orthorhombic CsAlH₂ (Cmcm, no. 63), (100) surface plane, 14.8 Å slab by HSE06 -> calculated band gap 0.55 eV
orthorhombic K₂Li₄AsSb (Pmm2, no. 25), Ge-on-Sb substitution, 1 of 4 replaced by PBEsol (remark: doubtful: the moment doesn't fit the electron count, so bands are partly filled on this k-mesh) -> net spin moment of the cell 0.778 μB, largest spin moment on one atom 0.203 μB
Sc4Ir2Pt (R-3m), (10-11) surface, 3.8 Å film by PBEsol -> work function 2.55 eV
rhombohedral MnBi₂GeS₆ (R3, no. 146), Sb-on-Bi substitution (site 1 of 2), 1 of 6 replaced by PBEsol (remark: not the ground state) -> net spin moment of the cell 9 μB, largest spin moment on one atom 2.725 μB
Ti2GaN (P63/mmc) by PET-OMat-S (machine-learned potential) -> energy of formation -1.23 eV per atom
orthorhombic Ti₃SiO (Cmcm, no. 63), (110) surface plane, 6.0 Å slab by HSE06 (remark: doubtful: it includes the strain energy of another functional's geometry) -> surface energy 2.15 J/m²
Ti2Ni2Ga (P4/mbm), (100) surface, 10.0 Å film by HSE12s -> work function 3.77 eV
rock-salt TiC (Fm-3m, no. 225), Si-on-C substitution, 1 of 27 replaced by r2SCAN -> density of states within about 0.4 eV of the Fermi level 0.148 states/eV per atom
cubic AgBC₄N₄ (P-43m, no. 215), As-on-C substitution, 1 of 16 replaced by TASK -> net spin moment of the cell 1 μB, largest spin moment on one atom 0.242 μB
rhombohedral Sn₃S₄Se₂ (R3, no. 146), nanosheet, 2 monolayers by GW (G0W0@r2SCAN) -> calculated smallest direct gap 2.738 eV
tetragonal perovskite CsSrCl₃, I-on-Cl substitution (2-fold site), 1 of 18 replaced by MACE-MPA-0 (machine-learned potential) -> substitution energy 1.13 eV
Ba₂InPbP, (010)-cut slab, about 10 Å thick, orientation given in the ordered crystal's axes, with aluminum in place of the outermost indium by HSE06 -> electron affinity 2.75 eV